Calculated properties

crystal & symmetry & system & theory & remark & result \\
\hline
tungsten(IV) sulfide & P6₃/mmc, No. 194 & 2H, relaxed (pure) shear in the (0001)[21̄1̄0] system & optB88-vdW & the same calculation in r2SCAN+rVV10 missed its lab check & ideal shear strength (ISS) taken as the first peak in true stress 0.56 GPa \\
homogeneous gas reaction in which TiHI₃ and BH₃ swap ligands to yield TiH₂I₂ and BH₂I & - & - & collision-limit rate theory on ωB97M-V//ωB97X-D3(BJ) & not checked against measurements; no saddle was found, and the real rate may be far lower; the pair may be trapped as a complex & log10 of an upper limit on the reaction probability per collision at 100 °C in the high-pressure limit -13.8; log10 of an upper limit on the reaction probability per collision at 200 °C in the high-pressure limit -10.6; log10 of an upper limit on the reaction probability per collision at 300 °C in the high-pressure limit -8.5; log10 of an upper limit on the reaction probability per collision at 400 °C in the high-pressure limit -7.0 \\
In-Zn-O in the amorphous phase (In:Zn at. ratio 5:1) & - & In atom (bonded to 6 O at 2.09 to 2.61 Å), defect-free, melt-quenched sample 3 & r²SCAN with semicore states & such values missed their lab check, which had only other elements; a learned potential made the glass & ¹¹⁵In NQCC (C_Q) -261 MHz \\
gaseous MoCl4 & - & name: molybdenum tetrachloride & binary-encounter-Bethe (BEB) theory on G0W0 levels//ωB97X-D3(BJ) & not checked against measurements & total electron-impact ionization cross section at 10 eV 0.0915 Å²; total electron-impact ionization cross section at 12 eV 0.354 Å²; total electron-impact ionization cross section at 15 eV 2.51 Å²; total electron-impact ionization cross section at 20 eV 7.16 Å²; total electron-impact ionization cross section at 30 eV 13.0 Å²; total electron-impact ionization cross section at 50 eV 17.5 Å² \\
bare (111)-oriented platinum surface & - & surface Pt atom (bonded to 9 Pt, and to N of the adsorbate; 0.1 Å above the adsorbate-free surface's top heavy atom; one of 3 alike) beside adsorbed atomic N, adsorbate coverage of 0.94 per nm² & r²SCAN+rVV10 & - & minimum bond distance r_min(Pt–Pt) 2.72 Å; longest Pt–Pt bond length 2.94 Å; Pt(surface)-N(adsorbate) bond distance 1.93 Å \\
wurtzite gallium mononitride & - & Ta interstitial (Taᵢ), defects of charge +3 at 1×10²⁰ cm⁻³, no scattering by free electrons or holes, mean over crystal directions & HSE06 (partly with r²SCAN force constants) + T-matrix and Boltzmann transport & the same calculation in r2SCAN missed its lab check on dopants that give free carriers; the defect's scattering is probably a little low; rough, as a distortion around the defect is nearly unstable & lattice thermal conductivity κ_L at 300 K with the defect modeled as a massless force-constant perturbation 47.3 W/(m K) \\
reaction Ni(CH2CHCH2)(Cp)* → Ni(cyclo[CCHCHCHCH])(CH2CHCH2)* + H* on Si-terminated NiSi2(111) precovered with 2.6 N(CH3)2 per nm² & - & cell cross-section 1.15 nm^2 & r²SCAN+rVV10//rev-vdW-DF2 & the same calculation in rev-vdW-DF2 missed its lab check on clean surfaces' barriers & activation energy (E_a) relative to the adsorbed reactant state 1.21 eV; apparent activation barrier, referenced to the gas-phase reactant -0.24 eV; transition-state energy relative to that on the clean surface, both referenced to the gas phase 0.60 eV \\
O vacancy near the interface of amorphous Al₂O₃ on one-layer MoS₂ & - & within amorphous Al₂O₃ at 1.5 Å from interface 1, bonded neighbors of site: 3 Al, E_F − E_V(monolayer MoS₂) = 0, vs. molecular O₂ & HISS & one site in one model; not checked against measurements & ΔE_f, charge state 0 6.53 eV \\
Si(100)-(2×1), with one Cl on each dimer atom & - & etch step (*Si)2(*SiCl)Si• + Cl2(g) → (*Si)2(*SiCl)SiCl + Cl(g) (the dangling bond taking Cl from Cl2), 1.18 nm² cell & HSE06-D3(BJ)//r²SCAN+rVV10 & this method missed its lab check on barriers; a higher saddle may lie on the way; a state is metallic, and so sensitive to the k-mesh; its electronic state is in doubt; semilocal DFT tends to lower or remove radicals' barriers; the by-product is still bonded & backward activation energy E_a,b (adsorbed products as reference) 2.44 eV; ΔE_overall (maximum of later-state minus earlier-state energy, incl. desorption) 0.81 eV \\
BN & F-43m & Cu on B's site, charge +1, spin 3/2, about Td symmetry, nucleus: N with 3 B at 1.54 Å and 1 Cu at 1.80 Å, 1.8 Å from the atom with the most spin, mean of 4 alike & r²SCAN on HSE06 geometries & - & C_Q(¹⁴N) 0.86 MHz; integrated spin magnetization in the atom's Voronoi volume 0.344 electrons \\
SiCO glass without hydrogen (carbon content 9 at.%, represented by Si₄₂C₁₀O₆₄) & - & reaction Si-C + H2S → Si-SH + H-C of one molecule with one Si-C bond, for cleavage of one typical Si–C bond of length 1.93 Å, Si center bound to 2 O and 2 C, departing C bound to 4 Si, angles at C of 108°, 111° and 127° to the bond & r²SCAN+rVV10 & the glass is a bond-switching model; rough, as the saddle's unstable mode wasn't resolved & ZPE(TS) − ZPE(free gas) − ZPE(empty glass) 0.15 eV \\
reaction Cu(hfac)(vtms)* → Cu(hfac)* + vtms* on Al-terminated θ-CuAl2(001) precovered with 21.9 Cu per nm² & - & 1.83 nm² cell, hfac: hexafluoroacetylacetonate, vtms: vinyltrimethylsilane, SiC5H12 & harmonic transition-state theory on r²SCAN+rVV10//rev-vdW-DF2 & the same calculation in rev-vdW-DF2 missed its lab check on clean surfaces' barriers; the surface itself rearranges; the layer rearranges into a lower form than its reference; it may split as it lands; counts from the reactant's rearranged layer; the layer is metastable; may be too fast, as any rise to the separated fragments isn't counted & 200 °C forward rate constant, log10(k/s⁻¹) 10.7; 300 °C forward rate constant, log10(k/s⁻¹) 11.0; 400 °C forward rate constant, log10(k/s⁻¹) 11.2 \\